1. Sn3Y (Fm-3m, no. 225), 3 GPa: PBEsol density of states N(E) averaged over approximately EF ± 0.2 eV 0.702 states/eV per atom
2. Al2O3 (aluminium oxide) (R3m, no. 160), (0001) in-plane biaxial strain of -0.75%: revTPSS strain energy Es 2.012 meV/atom, average in-plane stress (σxx + σyy)/2 (tensile > 0) -4.364 GPa